formula & space group & system & theory & highest spin magnetic moment among all atomic sites [Bohr magnetons] \\
\hline
V$_2$AgO$_6$(100) surface & P$\bar{1}$, triclinic & 10.4 Å film & HISS & 0.603 \\
CrF5 & Pbcm & - & TASK & 1.140 \\